Formula; Space group; Functional; net spin moment [μ_B/atom]
orthorhombic CrAlB4; Immm, orthorhombic; r2SCAN; 0.0
monoclinic K2AgUCl8; P2/m, monoclinic; r2SCAN+U; 0.1